Simulation summary

compound; space group; system; functional; coherence (tunnelling) conductivity normalised to total κ_L at 300 K (BTE, MLIP force constants) [%]; relative weight of the four-phonon channel in the scattering of phonons that carry heat, from MLIP-based Boltzmann transport at 300 K [%]; phonon MFP at 50% of cumulative κ_L at 300 K from the Boltzmann transport equation with an MLIP [nm]; lattice contribution to the a-axis thermal conductivity at 300 K (MLFF + BTE) [W/(m·K)]; κ_ph,b (300 K, MLIP + BTE) [W/(m·K)]; lattice thermal conductivity along [001] at 300 K obtained by solving the BTE with MLIP force constants [W/(m·K)]
LiLa2SbO6; P21/c; temperature: 300; Boltzmann equation in PET-MAD, on a structure that the potential relaxed and DFT didn't; 14.79; 3.8; 21.6; 2.54; 2.24; 2.59
cubic Rb2TlSbTe3; P2_13, cubic; temperature: 300; Boltzmann equation in PET-MAD, on a structure that the potential relaxed and DFT didn't; 39.12; 11.2; 8.9; 0.28; 0.28; 0.28